## Cs3BS3 (space group #176)
MACE-MPA-0 (machine-learned potential) results
formation energy: -1.05 eV per atom

## NiAlGe (space group #216)
r²SCAN results
lowest optical phonon at the zone centre (negative if imaginary): 212.0 cm⁻¹